amorphous In-Ga-Zn oxide (In:Ga:Zn = 1:4:1), O atom (neighbours Ga at 1.84 Å (which has 4 O), Ga at 1.89 Å (4 O), Zn at 1.96 Å (4 O)), defect-free, quenched sample 7, 1 eV broadening, energy scale calibrated to ZnO's measured peak
functional: r2SCAN with a full core hole
remark: not checked against measurements; a learned potential made the glass
O K-edge absorption intensity at the top of peak 1 of 3 (as a cross section): 1.18 Mb
σ$_{abs}$ at O K-edge peak 2 of 3: 1.01 Mb
O K-edge XANES intensity at the top of peak 3 of 3 (as a cross section): 0.38 Mb

InGaZnO$_4$ (amorphous, low density, 5.24 g/cm³), O atom (neighbours Ga at 1.82 Å (which has 4 O), Ga at 1.85 Å (4 O), Zn at 1.94 Å (4 O)), sample 7, generated by quenching, no defect introduced, smeared by 1 eV, energy axis anchored to the peak position measured for ZnO
functional: r2SCAN with half a core hole
remark: not checked against measurements; a learned potential made the glass
O K-edge absorption intensity at the top of peak 1 of 2 (as a cross section): 1.19 Mb
σ$_{abs}$ at O K-edge peak 2 of 2: 1.24 Mb

non-crystalline In-Ga oxide of metal composition In:Ga = 1:5, O atom (neighbours Ga at 1.82 Å (which has 4 O), Ga at 1.88 Å (4 O), Ga at 2.04 Å (4 O); 2.3 Å from the defect) at an O vacancy (charge 0; the missing O was bonded to 3 Ga; nearest metals Ga at 1.5 Å, Ga at 1.6 Å, Ga at 2.2 Å, Ga at 3.5 Å and Ga at 3.9 Å), broadening width 1 eV, energies corrected to reproduce the experimental peak in ZnO
functional: r2SCAN with half a core hole
remark: not checked against measurements; a learned potential made the glass
O K-edge absorption intensity at the top of peak 1 of 3 (as a cross section): 1.23 Mb
σ$_{abs}$ at O K-edge peak 2 of 3: 1.05 Mb
O K-edge XANES intensity at the top of peak 3 of 3 (as a cross section): 0.42 Mb

non-crystalline Ga-Zn oxide of metal composition Ga:Zn = 1:1, O atom (neighbours Ga at 1.84 Å (which has 4 O), Ga at 1.92 Å (5 O), Zn at 1.97 Å (4 O)), sample 6, generated by quenching, no defect introduced, smeared by 1 eV, energy axis anchored to the peak position measured for ZnO
functional: r2SCAN with half a core hole
remark: not checked against measurements; a learned potential made the glass
O K-edge absorption intensity at the top of peak 1 of 3 (as a cross section): 1.19 Mb
σ$_{abs}$ at O K-edge peak 2 of 3: 1.21 Mb
O K-edge XANES intensity at the top of peak 3 of 3 (as a cross section): 0.54 Mb

non-crystalline Ga-Zn oxide of metal composition Ga:Zn = 5:1, O atom (neighbours Ga at 1.83 Å (which has 4 O), Ga at 1.87 Å (4 O), Ga at 1.99 Å (5 O)), sample 4, generated by quenching, no defect introduced, smeared by 1 eV, energy axis anchored to the peak position measured for ZnO
functional: r2SCAN with a full core hole
remark: not checked against measurements; a learned potential made the glass
O K-edge absorption intensity at the top of peak 1 of 4 (as a cross section): 1.05 Mb
σ$_{abs}$ at O K-edge peak 2 of 4: 1.01 Mb
O K-edge XANES intensity at the top of peak 3 of 4 (as a cross section): 0.76 Mb
oxygen K-edge X-ray absorption cross section at peak 4 of 4: 0.44 Mb

amorphous phase of In-Ga-Zn-O with 10:1:1 cation stoichiometry, O atom (neighbours Zn at 2.03 Å (which has 5 O), In at 2.11 Å (5 O), In at 2.16 Å (6 O), In at 2.28 Å (7 O)), sample 6, generated by quenching, no defect introduced, smeared by 1 eV, energy axis anchored to the peak position measured for ZnO
functional: r2SCAN with a full core hole
remark: not checked against measurements; a learned potential made the glass
O K-edge absorption intensity at the top of peak 1 of 3 (as a cross section): 0.82 Mb
σ$_{abs}$ at O K-edge peak 2 of 3: 0.83 Mb
O K-edge XANES intensity at the top of peak 3 of 3 (as a cross section): 0.48 Mb

non-crystalline In-Ga oxide of metal composition In:Ga = 1:2, O atom (neighbours Ga at 1.91 Å (which has 4 O), Ga at 1.92 Å (4 O), In at 2.26 Å (5 O); 1.64 Å from the defect) at an O vacancy (charge +2; the missing O was bonded to 3 Ga; nearest metals Ga at 1.9 Å, Ga at 2.1 Å, Ga at 2.4 Å, Ga at 3.1 Å and In at 3.3 Å), broadening width 1 eV, energies corrected to reproduce the experimental peak in ZnO
functional: r2SCAN with half a core hole
remark: not checked against measurements; a learned potential made the glass
O K-edge absorption intensity at the top of peak 1 of 3 (as a cross section): 1.37 Mb
σ$_{abs}$ at O K-edge peak 2 of 3: 0.42 Mb
O K-edge XANES intensity at the top of peak 3 of 3 (as a cross section): 0.47 Mb

amorphous In-Ga-Zn oxide (In:Ga:Zn = 1:1:2), O atom (of a hydroxyl; neighbours Zn at 2.10 Å (which has 4 O), In at 2.18 Å (6 O), In at 2.35 Å (5 O); H at 0.996 Å; 1.0 Å from the defect) at interstitial H (charge +1; as a hydroxyl; nearest metals Zn at 2.2 Å, Zn at 2.5 Å, In at 2.6 Å, In at 2.8 Å and In at 2.8 Å), 1 eV broadening, energy scale calibrated to ZnO's measured peak
functional: r2SCAN with half a core hole
remark: not checked against measurements; a learned potential made the glass
O K-edge XANES peak cross-section (only peak): 1.52 Mb

amorphous phase of In-Ga-Zn-O with 1:2:1 cation stoichiometry, O atom (of a hydroxyl; neighbours Ga at 1.87 Å (which has 4 O), Zn at 2.02 Å (4 O); H at 0.970 Å; 0.97 Å from the defect) at interstitial H (charge +1; as a hydroxyl; nearest metals Ga at 2.5 Å, Zn at 2.5 Å, Zn at 2.6 Å, In at 2.8 Å and Ga at 3.0 Å), broadening width 1 eV, energies corrected to reproduce the experimental peak in ZnO
functional: LAK with a full core hole on r2SCAN geometries
remark: not checked against measurements; a learned potential made the glass
O K-edge absorption intensity at the top of peak 1 of 2 (as a cross section): 1.09 Mb
σ$_{abs}$ at O K-edge peak 2 of 2: 1.34 Mb

non-crystalline In-Ga oxide of metal composition In:Ga = 3:1, mean spectrum of 8 random O atoms, sample 5, generated by quenching, no defect introduced, smeared by 1 eV, energy axis anchored to the peak position measured for ZnO
functional: LAK with a full core hole on r2SCAN geometries
remark: not checked against measurements; a learned potential made the glass
O K-edge absorption intensity at the top of peak 1 of 2 (as a cross section): 1.00 Mb
σ$_{abs}$ at O K-edge peak 2 of 2: 0.69 Mb

amorphous phase of In-Ga-Zn-O with 2:1:1 cation stoichiometry, O atom (neighbours Ga at 1.88 Å (which has 4 O), Zn at 1.98 Å (4 O), Zn at 2.15 Å (5 O), In at 2.23 Å (6 O)), sample 8, generated by quenching, no defect introduced, smeared by 1 eV, energy axis anchored to the peak position measured for ZnO
functional: r2SCAN with a full core hole
remark: not checked against measurements; a learned potential made the glass
O K-edge absorption intensity at the top of peak 1 of 3 (as a cross section): 1.21 Mb
σ$_{abs}$ at O K-edge peak 2 of 3: 1.01 Mb
O K-edge XANES intensity at the top of peak 3 of 3 (as a cross section): 0.52 Mb